Calculations on RuRh2 in No. 164 with PBEsol yield a density of states within about 0.4 eV of the Fermi level of 1.085 states/eV per atom.